When substitutional mercury on the silicon site (HgSi) in 4H-SiC (4H polytype, charge -1, spin 1/2, on the hexagonal site of Si, about C1 symmetry, nucleus: C with 3 Si at 1.84 to 1.85 Å and 1 Hg at 2.22 Å, with the most spin) is calculated with r2SCAN on HSE06 geometries (remark: in a test radical the isotropic part was over 25% off the all-electron value), the carbon-13 contact hyperfine coupling is 62.4 MHz and the dipolar ¹³C hyperfine coupling constant T (A∥ = a_iso + 2T) is 38.0 MHz. We ran PBEsol on HSE06 geometries on mercury at a substitutional site (HgC) in C (Fd3̄m, no. 227) (charge -1, spin 1/2, about C3v symmetry, nucleus: C with 4 C at 1.54 to 1.57 Å, 4.7 Å from the atom with the most spin, mean of 3 alike) (remark: a mean over unlike nuclei or directions) and found that its carbon-13 contact hyperfine coupling is 7.34 MHz, its dipolar ¹³C hyperfine coupling constant T (A∥ = a_iso + 2T) is 0.60 MHz and its net unpaired spin inside the atomic Voronoi polyhedron is 0.006 electrons.